[r2SCAN+rVV10] intermetallic BaSr2Bi2 [No. 164], at 300 K: ω at 50% κ_ph accumulation = 26 cm-1, ω at 90% κ_ph accumulation = 57 cm-1
[r2SCAN+U] manganese tantalum tungsten oxide MnTaWO6 [No. 102], at 600 K: ω at 50% κ_ph accumulation = 62 cm-1, ω at 90% κ_ph accumulation = 233 cm-1
[r2SCAN] Rb2Co3S4 [Ibam], at 300 K: ω at 50% κ_ph accumulation = 48 cm-1, ω at 90% κ_ph accumulation = 125 cm-1
[r2SCAN] α-Mg2O7V2 [No. 14], at 600 K: ω at 50% κ_ph accumulation = 74 cm-1, ω at 90% κ_ph accumulation = 171 cm-1
[r2SCAN] AsO3Sc [No. 160], at 300 K: ω at 50% κ_ph accumulation = 52 cm-1, ω at 90% κ_ph accumulation = 120 cm-1
[r2SCAN] α-SV3, at 600 K: ω at 50% κ_ph accumulation = 80 cm-1, ω at 90% κ_ph accumulation = 180 cm-1
[r2SCAN+U] corundum-type Co4Nb2O9, at 300 K: ω at 50% κ_ph accumulation = 68 cm-1, ω at 90% κ_ph accumulation = 166 cm-1
[r2SCAN+U] Co(VO)2(PO4)2·4H2O [No. 2], at 300 K: ω at 50% κ_ph accumulation = 77 cm-1, ω at 90% κ_ph accumulation = 326 cm-1